[SevenNet-0 (machine-learned potential)] Cu1 Hf1 Mg1 Ni1 (space group No. 216): formation energy = -0.27 eV per atom
[SevenNet-l3i5 (machine-learned potential)] LaCu3Ga4 (space group P4/mmm), neutral Ga-on-Cu antisite (8-fold site), 32-atom cell, from the pure elements: formation energy = 0.41 eV